{"compound": "NiNbZrSi3", "space_group": "Amm2", "method": "PBEsol", "elastic Debye temperature [K]": 475.3}
{"compound": "LiNaAlGaS4", "space_group": "I-4", "method": "PBE0", "elastic Debye temperature [K]": 324.6}
{"compound": "BAl4As4Sb", "space_group": "Imm2", "method": "PET-MAD-S 1.6+D3(BJ) (machine-learned potential)", "elastic Debye temperature [K]": 381.5}
{"compound": "GaInOSe2", "space_group": "Cc", "method": "PBEsol", "elastic Debye temperature [K]": 176.8}
{"compound": "TaMg2N3", "space_group": "C2/c", "method": "PBEsol", "elastic Debye temperature [K]": 497.3}
{"compound": "CuYTe2O8", "space_group": "P-1", "method": "r2SCAN", "elastic Debye temperature [K]": 409.6}
{"compound": "ZnAu2Y2", "space_group": "Cmmm", "method": "PBEsol", "elastic Debye temperature [K]": 159.1}
{"compound": "CdCsP", "space_group": "P4/nmm", "method": "PBEsol", "elastic Debye temperature [K]": 187.9}
{"compound": "AlZnCuBa", "space_group": "R3m", "method": "PBEsol", "elastic Debye temperature [K]": 246.3}
{"compound": "Mg2SnSiO6", "space_group": "R3", "method": "rigid-ion Morse (force field)", "elastic Debye temperature [K]": 608.1}
{"compound": "InRbPH", "space_group": "P63mc", "method": "PBEsol", "elastic Debye temperature [K]": 261.1}
{"compound": "TiIn3N4", "space_group": "Pm", "method": "HSE06", "elastic Debye temperature [K]": 363.9}